Simulation summary

Ca₂Pd₂Sr(1 0 0) slab (P4/mbm), 15.8 Å slab by r2SCAN => density of states within about 0.2 eV of the Fermi energy 0.324 states/eV per atom
Sc₄SiZn₃(10-10) slab (R-3m), 4.0 Å slab by r2SCAN => vacuum work function 3.49 eV
Co₃Ge₂Sr (P6/mmm), As_Ge, on 1 of 12 sublattice sites by r2SCAN => a 5.480 angstrom, lattice parameter c 3.519 angstrom, average distance from the dopant site to its 6 nearest neighbors 2.341 angstrom, relative change in volume per atom -0.031 %
Mo₈NbSi₆V (C2) by HSE06 => density of states within about 0.4 eV of the Fermi energy 0.478 states/eV per atom
MnO₄U (Imma), Vac_U⁰, supercell size: 24 atoms by PBEsol (remark: doubtful: the moment doesn't fit the electron count, so bands are partly filled on this k-mesh) => total magnetization of the cell 13.33 Bohr magnetons, maximum site-projected spin moment 3.107 Bohr magnetons
AgC₂Rb(1 1 0) slab (P4/mmm), 15.8 Å slab by HSE06 => average nearest-neighbor distance ⟨d_NN⟩ 1.938 angstrom, film thickness t from the outermost nuclear positions 12.88 angstrom, shortest nearest-neighbor distance 1.237 angstrom
PdRuZr₂(1 1 0) slab (P4/mmm), 4.6 Å slab by HSE06 => density of states within about 0.2 eV of the Fermi energy 0.563 states/eV per atom
manganese(II) hexafluorotitanate (Fm-3m) by DD-RSH-CAM => calculated maximum gap around the Fermi energy 8.398 eV, calculated energy of the lowest unoccupied state relative to the highest occupied state 8.398 eV, maximum site-projected spin moment 4.569 Bohr magnetons
tetragonal PbTiO3 (P4mm), C substituting for O (1-fold site), 1 in 18 by HSE06 => calculated maximum gap around the Fermi energy 1.393 eV, calculated energy of the lowest unoccupied state relative to the highest occupied state 1.393 eV, total magnetization of the cell 2 Bohr magnetons, maximum site-projected spin moment 0.913 Bohr magnetons
TiW₄ (I4/m) by HSE06 (remark: doubtful: it includes the strain energy of another functional's geometry) => formation energy -0.05 eV/atom
pyrite-type N₂Si, Cl_N, on 1 of 16 sublattice sites by vdW-DF3-opt2 => ΔE_sub 6.62 eV
Zr4InC2S (P-6m2), neutral C interstitial, 32-atom cell, from the pure elements by r2SCAN+SOC => energy of formation 2.44 eV